{"formula": "tin sulfide SnS2", "case": "nanosheet", "xc": "SCAN", "ionisation energy [eV]": 7.12}
{"formula": "LaI3", "case": "sheet", "xc": "HSE06 hybrid DFT", "ionisation energy [eV]": 6.52}
{"formula": "InGa2TeSe2", "case": "sheet, +2% uniaxial strain in its plane, at right angles to a shortest lattice vector", "xc": "DFT-LDA", "remark": "doubtful", "ionisation energy [eV]": 5.24}
{"formula": "CdSnSeTe", "case": "nanosheet, biaxial strain ε_∥ = -1%", "xc": "MS2", "remark": "doubtful", "ionisation energy [eV]": 4.61}
{"formula": "Ge2SeTe", "case": "sheet, +1.5% uniaxial strain along a shortest lattice vector", "xc": "DFT-LDA", "remark": "doubtful", "ionisation energy [eV]": 4.45}
{"formula": "GeBiSbTe4", "case": "nanosheet, biaxial strain ε_∥ = +1.2%", "xc": "HLE17", "remark": "doubtful", "ionisation energy [eV]": 6.54}
{"formula": "Sn2SeTe", "case": "nanosheet, biaxial strain ε_∥ = -1%", "xc": "r2SCAN meta-GGA", "ionisation energy [eV]": 4.27}
{"formula": "SnGeBi4Se8", "case": "sheet, +2% biaxial strain in its plane", "xc": "mTASK", "remark": "doubtful", "ionisation energy [eV]": 5.85}
{"formula": "As5P", "case": "nanosheet", "xc": "WC", "remark": "doubtful", "ionisation energy [eV]": 4.09}
{"formula": "neptunium iodide NpI3", "case": "nanosheet", "xc": "PBEsol+SOC", "ionisation energy [eV]": 4.50}
{"formula": "Ge2Bi2Se5", "case": "sheet", "xc": "HSE06 hybrid DFT", "ionisation energy [eV]": 5.87}
{"formula": "CrPS4", "case": "nanosheet", "xc": "HSE06 hybrid DFT", "ionisation energy [eV]": 6.59}
{"formula": "AlB3N2P2", "case": "nanosheet", "xc": "N12-SX", "remark": "doubtful", "ionisation energy [eV]": 5.87}
{"formula": "GeSb2Te4", "case": "nanosheet, -1% uniaxial strain along the shortest lattice vector", "xc": "GGA-PBEsol", "remark": "doubtful", "ionisation energy [eV]": 4.98}
{"formula": "magnesium chloride MgCl2", "case": "nanosheet, biaxial strain ε_∥ = -0.5%", "xc": "GGA-PBEsol", "ionisation energy [eV]": 8.18}
{"formula": "tin indium bismuth telluride SnInBiTe4", "case": "nanosheet, +3% uniaxial strain along the shortest lattice vector", "xc": "r2SCAN+D3(BJ)", "remark": "doubtful", "ionisation energy [eV]": 4.94}
{"formula": "ScGeBiTe4", "case": "nanosheet, biaxial strain ε_∥ = +1.5%", "xc": "WC", "remark": "doubtful", "ionisation energy [eV]": 5.81}
{"formula": "tungsten molybdenum oxide WMoO6", "case": "nanosheet, biaxial strain ε_∥ = +1.6%", "xc": "HSE06 hybrid DFT", "remark": "doubtful", "ionisation energy [eV]": 9.37}
{"formula": "ZrNI", "case": "nanosheet, at the lattice parameters of UNI", "xc": "HSE06 hybrid DFT", "ionisation energy [eV]": 6.64}
{"formula": "cadmium chloride CdCl2", "case": "nanosheet", "xc": "r2SCAN meta-GGA", "ionisation energy [eV]": 8.38}
{"formula": "zinc chloride ZnCl2", "case": "nanosheet", "xc": "r2SCAN meta-GGA", "ionisation energy [eV]": 8.18}
{"formula": "Bi2O2ClBr", "case": "sheet, +1% biaxial strain in its plane", "xc": "r2SCAN meta-GGA", "ionisation energy [eV]": 7.68}
{"formula": "Zr2SSe3", "case": "nanosheet", "xc": "r2SCAN meta-GGA", "ionisation energy [eV]": 6.09}
{"formula": "scandium aluminum chloride ScAlCl6", "case": "nanosheet, biaxial strain ε_∥ = +0.75%", "xc": "SCAN", "ionisation energy [eV]": 8.46}